DFT results

Task: estimate the DFT (r2SCAN) result for MnAl2Si(101) surface (P4_2/mnm) (non-spin-polarized) (remark: may be polar).
Answer: surface energy σ 1.9 J m-2

Q: What does DFT (r2SCAN) give for Ba5GeBr4 (I4/m)?
A: The ΔEf is -1.7 eV per atom.